First-principles data

P substituting for Ru at the coincidence interface of RuAl(110) with Ta-terminated WC-type TaN(0001), substituting for Ru 1.1 Å from the interface plane, one solute atom per 1.51 nm², matched at 6:10 surface cells, rotated by 24.7°, TaN strained by 1.6% and -0.5%; r2SCAN (remark: not checked against measurements; an idealized interface, with no sites tried inside the TaN; a lower, rearranged form isn't counted); E_seg relative to a substitutional site in bulk RuAl (negative if bound) -0.59 eV
a-HfO2 with an areal fluorine density of 6.7×10¹⁴ cm⁻², ligand transfer F* + Ga(CH3)3 → CH3* + GaF(CH3)2, which hands CH3 to a top Hf atom (originally bonded to 5 F and 1 O), 1.19 nm² cell; HSE06-D3(BJ)//r²SCAN+rVV10 (remark: not checked against measurements; one patch of a glass that a learned potential made; the surface is metastable, as it has a lower form); energy of the most strongly bound state found relative to the separated reactants -1.32 eV; energy change from the most tightly bound state found to the separated products 2.24 eV
4H-silicon carbide, Y at the Si position, on the quasi-cubic site of Si, net spin 1 μB at charge 0 and 0 μB at charge -1; HSE06 (remark: such barriers missed their lab check, and real ones can be far lower); classical electron capture barrier at charge 0 from the configuration coordinate diagram 2.32 eV; Marcus electron-capture barrier, q = 0 2.07 eV; Marcus barrier for hole capture in charge state -1 0.07 eV
protolytic cleavage of a ligand from MoBr4 by (CH3)3CNH2 yielding Mo((CH3)3CNH)Br3 and HBr in the gas phase; ωB97X-D3(BJ); activation entropy ΔS‡ at 298 K and 1 bar (triplet pathway, relative to isolated reactants) -165.5 J/(mol K); zero-point energy contribution to the activation enthalpy relative to the separated reactants on the triplet pathway -12.7 kJ mol⁻¹
In-Ga-O in the amorphous phase (In:Ga at. ratio 1:1), O atom (bonded to 1 In and 2 Ga; 2.92 Å from the defect) at an O vacancy (charge 0; the missing O was bonded to 1 In and 2 Ga; nearest metals Ga at 1.5 Å, Ga at 1.7 Å, In at 2.3 Å, In at 3.5 Å and In at 3.6 Å); r2SCAN (remark: such values missed their lab check; a learned potential made the glass); oxygen-17 quadrupolar coupling C_Q 4.29 MHz; asymmetry parameter of the nuclear quadrupole interaction 0.09
diamond cubic Si (Fd-3m), Ga on Si's site next to interstitial Mn, charge 0, spin 2, about Cs symmetry, nucleus: Si with 3 Si at 2.35 to 2.39 Å, 1 Ga at 2.47 Å and 1 Mn at 2.70 Å, 2.7 Å from the atom with the most spin, mean of 2 alike; HSE06 (remark: the isotropic part lacks core polarization); smallest-magnitude principal value of the ²⁹Si hyperfine tensor -4.25 MHz; middle principal silicon-29 HFC value by magnitude -4.83 MHz; ²⁹Si principal hyperfine coupling constant of largest magnitude -10.0 MHz
amorphous InGaZnO_x (In/Ga/Zn molar ratio 2/3/1), O atom (bonded to 3 In and 1 Ga at 1.90 to 2.25 Å), defect-free, quenched sample 8; LAK on r²SCAN geometries (remark: such values missed their lab check; a learned potential made the glass); oxygen-17 quadrupolar coupling C_Q 2.44 MHz
In-Zn-O in the amorphous phase (In:Zn at. ratio 2:1), O atom (bonded to 3 In and 1 Zn at 2.07 to 2.21 Å), defect-free, quenched sample 6; LAK on r²SCAN geometries (remark: such values missed their lab check; a learned potential made the glass); oxygen-17 quadrupolar coupling C_Q -2.57 MHz
gaseous Fe(C2Me2)(CO)4, name: (2-butyne)tetracarbonyliron; ωB97X-D3(BJ); vibrational zero-point energy 3.303 eV
hydroxylated bixbyite In2O3(111), with 3.4 bridging OH per nm², C atom (in C12H33HfN4; bonded to 2 H, N and C; C-N 1.46 Å, C-C 1.52 Å; one of 2 alike) of reacted Hf(NEtMe)4 (turned into C12H33HfN4 (with H from the slab, on O)), coverage 0.56 per nm²; HSE06 ΔSCF on r²SCAN+rVV10 geometries (remark: its lab check passed, but had no case like this; other products may be lower); BE(C 1s) relative to E_vac of the surface prior to adsorption (single-line experimental calibration) 290.00 eV
amorphous hydrogenated carbon (a-C:H) containing 36 at.% hydrogen (C96H54 model), reaction C=C + HBr → C(Br)-CH of one molecule with one C=C bond, at one 1.37 Å bond picked for a low product, with the attacked C bonded to 1 H and 2 C, and the double bond's other C to 3 C at angles of 108° and 127° to the bond; r²SCAN on r²SCAN+rVV10 geometries (remark: not checked against measurements; the glass is a bond-switching model; other bonds change too; the molecule is no longer intact at the start); pre-reaction complex (PRC) formation energy from the free gas molecule and the empty glass host -1.17 eV
the reaction Co(tmeda)Cl2* + Al* → Co(tmeda)Cl* + AlCl* on Co(0001), tmeda: tetramethylethylenediamine; harmonic transition-state theory on rev-vdW-DF2 (remark: this method missed its lab check on barriers; a pose with a barely broken bond is lower; only an estimate, as no saddle converged); log10 of the reverse rate constant in s⁻¹ at 300 °C, per site at unit coverages 7.8
β-silicon nitride, complex formed by Ge at the Si position and C at the Si position, net spin 1 μB at charge +1 and 0 μB at charge 0, in a metastable form at charge 0; HSE06 (remark: other motions may carry the capture; one vibration describes it poorly; from an extrapolated curve; such barriers missed their lab check, and real ones can be far lower); Marcus electron-capture barrier, q = +1 2.33 eV
α-cristobalite SiO2(101) with 4.9 single silanols per nm², reaction O-H* + O-ZrCl3* → (O)2ZrCl2* + HCl (later ligand exchange; following O-H* + ZrCl4 → O-ZrCl3* + HCl; the grafted Zr is bonded to one O and one OH of the surface), 1.63 nm² cell; ωB97M-V//r²SCAN+rVV10 with a CCSD(T) cluster correction (remark: r2SCAN+rVV10 missed its lab check on barriers); activation barrier 0.76 eV; energy barrier of the reverse surface reaction, from adsorbed products 0.24 eV; overall reaction barrier, maximum energy rise from any state to a subsequent state, including product desorption 0.76 eV
amorphous InGaZnO_x (In/Ga/Zn molar ratio 2/1/3), O atom (of a hydroxyl; neighbours Zn at 1.94 Å (which has 4 O), Zn at 2.08 Å (4 O); H at 0.971 Å; 0.97 Å from the defect) at an O vacancy holding two H (charge +2; as one H on metal and a hydroxyl; the missing O was bonded to 4 In; nearest metals In at 2.2 Å, In at 2.2 Å, In at 2.5 Å, Zn at 3.0 Å and In at 3.1 Å); r2SCAN (remark: such values missed their lab check; a learned potential made the glass; includes a lasting rearrangement of the glass); oxygen-17 quadrupolar coupling C_Q -6.39 MHz; asymmetry parameter of the nuclear quadrupole interaction 0.26
amorphous InGaZnO_x (In/Ga/Zn molar ratio 1/4/1), Ga atom (bonded to 4 O; 2.35 Å from the defect) at interstitial H (charge -1; as a hydroxyl; nearest metals Ga at 2.3 Å, Ga at 2.4 Å, Ga at 2.6 Å, Ga at 2.7 Å and Ga at 2.8 Å); r2SCAN (remark: not checked against measurements; a learned potential made the glass; metals trap two of the electrons, and in HSE06 such forms are almost never as stable as charge +1; includes a lasting rearrangement of the glass; without the cell's charged background, about 0.2 eV higher per unit of positive charge; with the core hole its sign may differ); Ga 1s binding energy shift in the initial-state approximation, relative to the Ga mean in the pristine film 0.48 eV; Ga 1s binding energy shift in the initial-state approximation, relative to the same atom without the defect 0.08 eV
reaction Al(C2H5)3* → Al(C2H5)2* + C2H5* on Al/Ni-terminated NiAl(110) precovered with 3.0 (EtCp) per nm², 1.64 nm² cell; r²SCAN+rVV10//rev-vdW-DF2 (remark: the same calculation in rev-vdW-DF2 missed its lab check on clean surfaces' barriers; it may split as it lands); barrier height from the adsorbed reactant to the transition state 1.72 eV
Pca2₁ HfO2 with Y on 6.25% and W on 3.12% of the cation sites, stress-free, one quasi-random Hf29Y2WO64 cell, uniform polarization reversal with the polar and spacer layers swapping roles; HSE06 on r²SCAN+rVV10 geometries (remark: not checked against measurements; may be too low, as this method's own top may lie elsewhere; another path to the same state is lower); polarization switching barrier 37.4 meV per formula unit
hydroxylated β-Ga2O3(010) surface (initially 5.8 terminal OH nm⁻² and 5.8 bridging OH nm⁻²) at an adsorbed HF coverage of 2.9 nm⁻², 1.37 nm² cell; r²SCAN+rVV10 (remark: the starting surface has a lower form); q_F from Bader charge analysis, averaged over added F with 1 Ga in the first coordination shell -0.79 e; mean bonded F-Ga interatomic distance, added F attached to 1 Ga 1.874 Å
PtAl2 (platinum dialuminide) (Fm-3m), fluorite-type structure, under a constant hydrostatic pressure of 8 GPa, in tension along [111], other stresses relaxed, stress and strain counted from the hydrostatic state; r2SCAN (remark: past the first instability in r2SCAN); d_min(Pt–Al) at peak stress (neighbor pairs of the unstrained lattice) 2.5 Å; max. Pt-Al interatomic distance at max. stress (zero-strain neighbor list) 3.15 Å; minimum Al–Al distance at maximum stress among atoms that are neighbors in the unstrained crystal 2.83 Å; maximum Al-Al distance at maximum stress among pairs that are neighbors at zero strain 3.35 Å
Al8SbAs7 (F-43m), Si at the As position, an ordered alloy, on the 4b site with 4 Al neighbours at a mean 2.48 Å; HSE06 + a hydrogenic model with r²SCAN's band mass (remark: not checked against measurements); (0/−) charge transition level above the VBM 0.08 eV; (0/−) charge transition level below the CBM 1.58 eV
hydrogen in-diffusion at Ru(10-11), 1.5 H atoms/nm², from its most stable site on the surface to that up to 2.15 Å deep; BEEF-vdW on rescaled rev-vdW-DF2 geometries (remark: the same calculation in rev-vdW-DF2 missed its lab check); overall activation barrier Ea (not ZPE-corrected) 1.50 eV
NbAs (niobium arsenide) (I41md), freestanding 2.95 nm (001) film, 20 atomic layers, unlike faces with the top one Nb-terminated, with 8.3 O atoms/nm² adsorbed in an ordered layer on the top face; r2SCAN; O height above the topmost atom of the film 1.01 Å; closest contact distance from adsorbed oxygen to any niobium atom 2.01 Å
WSi2 (tungsten disilicide) (I4/mmm), hydrogen trapped by the tungsten vacancy; r2SCAN (remark: not checked against measurements); log10 of the vacancy concentration per host atom required to trap 50% of the H at 100 °C -11.1; log10 of the vacancy concentration per host atom required to trap 50% of the H at 400 °C -6.4; log10 of the vacancy concentration per host atom required to trap 50% of the H at 800 °C -4.3